crystal	symmetry	system	functional	remark	result
In-Ga-Zn oxide (amorphous, 4:1:1 metal atomic ratio)	-	O atom (bonded to 4 In at 2.11 to 2.63 Å), defect-free, melt-quenched sample 4	HSE06 on r2SCAN geometries	such values missed their lab check; a learned potential made the glass	NQCC C_Q for ¹⁷O -3.50 MHz
CuAu-ordered GaAlAs2	-	substitutional fluorine on the arsenic site, ordered alloy, chemical potentials referenced to the elemental phases	r2SCAN with HSE06 band edges	not checked against measurements	midgap formation energy -1.47 eV; q minimizing the formation energy E_f(q) at E_F = E_g/2 above the VBM 0.00 e
TiF4 on Al-terminated γ-TiAl(110)	-	-	rev-vdW-DF2	this method missed its lab check	adsorption energy E_ads (negative = bound) -2.50 eV; formation energy E_f with respect to solid titanium and gaseous HF and H2 -8.21 eV
a-In2O3	-	O atom (bonded to 4 In; 3.08 Å from the defect) at an O vacancy (charge 0; the missing O was bonded to 3 In; nearest metals In at 1.7 Å, In at 2.0 Å, In at 2.6 Å, In at 3.8 Å and In at 3.8 Å)	r²SCAN	such values missed their lab check; a learned potential made the glass; it may ionize in a larger cell	NQCC C_Q for ¹⁷O -1.87 MHz; asymmetry parameter η of the electric field gradient tensor 0.45
an isolated pair of neutral Be and Cs atoms	-	lowest electronic state found, head-on collision, by centre-of-mass energy	scalar-relativistic r2SCAN	not checked against measurements	internuclear separation at closest approach for E = 1 eV 2.358 Å; internuclear separation at closest approach for E = 3 eV 1.931 Å; internuclear separation at closest approach for E = 10 eV 1.512 Å; internuclear separation at closest approach for E = 30 eV 1.200 Å; internuclear separation at closest approach for E = 100 eV 0.861 Å; internuclear separation at closest approach for E = 300 eV 0.606 Å
porous organosilicate glass (SiCOH) with two methyl groups to three Si (modelled as Si27C18O45H54)	-	reaction Si-CH3 + HF → Si-F + CH4 of one molecule with one Si-CH3 bond, at one 1.83 Å bond picked as typical, with the attacked Si bonded to 3 O and 1 C, and the leaving C to 3 H and 1 Si at angles of 110°, 110° and 112° to the bond, before the molecule comes	r2SCAN+rVV10	the glass is a bond-switching model	Bader effective charge of the Si being attacked 3.16 e; net Bader charge on the departing C -0.74 e
KNi2In9	#191	structure optimized with r2SCAN	r2SCAN + Boltzmann transport with a constant mean free path	this method missed its lab check; a component's sign depends on the scattering that is assumed; the bands' parts of the mean Hall coefficient nearly cancel, so unequal scattering could change even its sign	ordinary Hall effect (OHE) coefficient in a weak a-axis magnetic field at 295 K (negative for electrons) 1.33 ×10⁻¹⁰ m³/C; normal Hall coefficient at 295 K in a weak magnetic field parallel to c (negative for n-type conduction) -0.732 ×10⁻¹⁰ m³/C; orientationally averaged weak-field ordinary Hall coefficient at 295 K 0.642 ×10⁻¹⁰ m³/C
second transition state in the aqueous cleavage of the Si-H bond of SiH(SiH3)2-H (a cluster model of silicon) by F⁻ with NH4⁺	-	3 further explicit waters, etchant at 1 mol/L, its parts already together, associative path; at this point: Si-H breaks and H transfer	ωB97M-V/SMD//B3LYP-D4	-	Si–H(leaving group) Wiberg bond index 0.25; net atomic charge of the silicon centre from intrinsic atomic orbitals 0.59 e; IAO charge on the leaving H -0.23 e
the bcc W(110) / fcc Al(111) junction	-	listed from the bottom up, matched at 14:15 surface cells, strained by up to 1.6%, each crystal's close-packed rows turned from the last one's by 11°	LAK + Landauer transport	the same calculation in r2SCAN missed its lab check; an idealized interface	ASR (area-specific resistance) 2.53 fΩ m²; mean probability of electron backscattering into the lower W for incidence from that side 59.3 %; electron reflection coefficient R (mean), top Al side incidence 80.3 %; Landauer conductance divided by cross-sectional area 0.2762 ×10¹⁵ S/m²
intermediate in the gas-phase formation of Ir(C2H5)F5 and Al(C2H5)2F from IrF6 and Al(C2H5)3 via ligand exchange	-	quartet, whose only reacting bonds are the old Ir-F and the new Al-F	ωB97X-D3(BJ)	-	Al–F distance (bond formed in the reaction) 1.81 Å; Mayer bond order of the new Al–F bond made by the reaction 0.70
the reaction CHOH* → COH* + H* on Al/Sc-terminated Al3Sc(111)	-	-	RPBE//rev-vdW-DF2	-	activation energy from the adsorbed reactant 1.29 eV
clean tungsten (110) surface	-	ordered monolayer of the phosphonic acid C4H11O3P (R-PO(OH)2 → RPO3H* + ½ H2, R = butyl), 3.54 molecules per square nanometre, with 1 in the computational cell	BEEF-vdW on rev-vdW-DF2 geometries	this kind of calculation missed its lab check; such changes were mostly too negative	coating-induced work function change -2.16 eV
CC(O)CO* → CC(C)O* + O* on Mo(111)	-	-	rev-vdW-DF2	not checked against measurements	energy of reaction with all species adsorbed separately -0.86 eV
In-Ga-Zn oxide (amorphous, 2:3:1 metal atomic ratio)	-	O atom (bonded to 1 In and 2 Ga; to 2 In and 2 Ga without the defect; 2.32 Å from the defect) at an O vacancy holding one H (charge -1; as H on metal; the missing O was bonded to 2 In and 1 Ga; nearest metals Ga at 1.8 Å, In at 2.2 Å, In at 2.2 Å, Ga at 3.4 Å and In at 3.5 Å)	HSE06 on r2SCAN geometries	such values missed their lab check; a learned potential made the glass; it may ionize in a larger cell; metals trap two of the electrons, and in HSE06 such forms are almost never as stable as charge +1; includes a lasting rearrangement of the glass	NQCC C_Q for ¹⁷O 3.76 MHz
gas-phase dissociative ionization e⁻ + TaMeCl4 → TaMeCl3⁺ + Cl + 2 e⁻	-	-	PBE0-D3(BJ)//ωB97X-D3(BJ)	not checked against measurements	thermochemical onset at 0 K 10.63 eV
surface reaction CH3C(O)2CHC(CH3)O(ads) → acac(ads) + O(ads) on Ru(0001)	-	acac: acetylacetonate	r2SCAN+rVV10//rev-vdW-DF2	not checked against measurements	energy of reaction with all species adsorbed separately -1.23 eV
(B, La)-codoped w-AlN with B on 12.5% and La on 12.5% of cation sites	-	σ = 0, single SQS configuration, Al36B6La6N48	PBEsol	not checked against measurements	a-axis length 3.206 Å; c-axis lattice constant 5.045 Å
PtAl2	#225	substitutional O (O_Pt) in the off-centre configuration	RPBE	not checked against measurements	E_f − E_f,min for O sites, Pt-rich limit bounded by zero native defect formation energy 0.09 eV; E_f − E_f,min for O sites, Al-rich limit bounded by zero native defect formation energy 0.00 eV; defect formation energy relative to the lowest-energy O site, with chemical potentials halfway between their extremes 0.00 eV
anatase (TiO2)	-	nitrogen interstitial	DD-RSH-CAM	a lower state may be missing; an unsure finite-size correction; this method missed its lab check	(+5/+3) transition level above the valence band 2.20 eV; (+5/+3) transition level below the conduction band 2.46 eV
low-cristobalite SiO2(101) (single-silanol coverage: 4.9 nm⁻²)	-	band of the bend of CH bonded to two C (mixed with the motion of the slab's own bonds; the 7th highest in wavenumber of 7 such; one mode per cell) at the reacting site after the step O-H* + SiPh(OMe)3 → O-SiPh(OMe)2* + MeOH, cell area 1.6 nm²	PBEsol	such values missed their lab check in r2SCAN+rVV10; the product may have lower forms; less sure, as it couples to atoms that were held	ω_harm 691 cm⁻¹
a-InGaZnO4 obtained at a quenching rate of 270 K ps⁻¹	-	O atom (bonded to 2 In, 1 Ga and 1 Zn; to 1 In and 3 Zn without the defect; 2.76 Å from the defect) at an O vacancy holding one H (charge -1; as H on metal; the missing O was bonded to 1 In and 3 Zn; nearest metals In at 1.6 Å, In at 1.8 Å, Zn at 2.0 Å, Zn at 3.6 Å and In at 3.9 Å)	r²SCAN	such values missed their lab check; a learned potential made the glass; metals trap two of the electrons, and in HSE06 such forms are almost never as stable as charge +1; includes a lasting rearrangement of the glass	NQCC C_Q for ¹⁷O 3.11 MHz; asymmetry parameter η of the electric field gradient tensor 0.29
Al3V	#139	D0_22-ordered, no deviation from stoichiometry	r2SCAN + transition-state theory with r2SCAN vibrations	this method missed its lab check on diffusion in compounds; uses lower magnetic states in which it wasn't relaxed; a lower path may exist	Arrhenius activation energy of the c-axis mass-transport diffusion coefficient of complete formula units (not a tracer coefficient) at 300 °C 4.44 eV; log10[D_f.u. (cm² s⁻¹)] for net mass transport, not tracer diffusion, at 100 °C, ∥ c -58.8; log10[D_f.u. (cm² s⁻¹)] for net mass transport, not tracer diffusion, at 300 °C, ∥ c -37.9; log10[D_f.u. (cm² s⁻¹)] for net mass transport, not tracer diffusion, at 400 °C, ∥ c -32.1; D_0,c(formula unit), net transport, not tracer 10 cm²/s; c-axis activation volume for net diffusive transport of whole formula units (not tracer diffusion) 1.75 atomic volumes
gas-phase dissociative ionization e⁻ + Ge(hmds) → Ge + hmds⁺ (rearranged) + 2 e⁻	-	hmds: bis(trimethylsilyl)amido	r2SCAN-D4//ωB97X-D3(BJ)	not checked against measurements; an atom's spin-orbit lowering may be too small	thermochemical onset at 0 K 9.45 eV
(Na, Ga)-codoped w-ZnO with Na on 4.17% and Ga on 4.17% of cation sites	-	σ = 0, single SQS configuration, Zn44Na2Ga2O48	r²SCAN	the same calculation in HSE06 missed its lab check	calculated band gap (counting any defect levels) 1.23 eV
gaseous TaBr	-	name: tantalum monobromide	ωB97M-V//ωB97X-D3(BJ)	a ground state's spin is unsure	Ta 6s weight in the hole orbital created by vertical ionization 82 %; Ta 5d weight in the hole orbital created by vertical ionization 11 %; RMS radius of the orbital vacated by vertical ionization 1.9 Å
gas-phase IrFCl3 fragmenting into IrFCl2 and atomic chlorine	-	-	r2SCAN-D4//ωB97X-D3(BJ)	not checked against measurements	ΔE_diss(0 K) 2.85 eV
a-InZnO (In:Zn = 1:3)	-	O atom (bonded to 2 In and 2 Zn at 1.99 to 2.19 Å), defect-free, melt-quenched sample 4	LAK on r2SCAN geometries	such values missed their lab check; a learned potential made the glass	NQCC C_Q for ¹⁷O 1.47 MHz
rutile TiO2/GeO2 (100) superlattice	-	2 and 1 cation planes in turn, stress-free, space group Pnnm	DD-PBE0 on r2SCAN+rVV10 geometries	not checked against measurements	calculated band gap 3.11 eV
Σ61 (650)[001] symmetric tilt grain boundary in fcc Rh	-	-	r²SCAN	not checked against measurements; a lower structure may exist; may depend on the cell's size	W_sep (work of separation) 4.36 J m-2
Si	-	substitutional copper dopant, charge -2, spin 1/2, about Cs symmetry, nucleus: Si with 4 Si at 2.34 to 2.36 Å, 5.81 Å from the atom with the most spin	PBEsol on HSE06 geometries	-	local spin population from Voronoi analysis 0.014 electrons
β-ZrF4(100) with one added ZrF4 unit	-	reaction Zr(Me2amd)* + 3 F* → ZrF3(Me2amd)(g) (Me2amd = N,N'-dimethylacetamidinate) at the added Zr atom (originally bonded to 6 F), 1.54 nm² surface cell	rev-vdW-DF2//r2SCAN+rVV10	not checked against measurements	etch product desorption energy 2.05 eV
a-InGaO (In:Ga = 1:1)	-	O atom (neighbours Ga at 1.93 Å (which has 4 O), In at 2.08 Å (5 O), In at 2.22 Å (6 O), In at 2.32 Å (6 O); 2.05 Å from the defect) at an O vacancy (charge +2; the missing O was bonded to 4 In; nearest metals In at 2.1 Å, In at 2.2 Å, In at 2.5 Å, In at 2.7 Å and Ga at 3.7 Å)	r²SCAN	such values missed their lab check; a learned potential made the glass; the sign means little, as η is near 1	NQCC C_Q for ¹⁷O 2.95 MHz; asymmetry parameter η of the electric field gradient tensor 0.91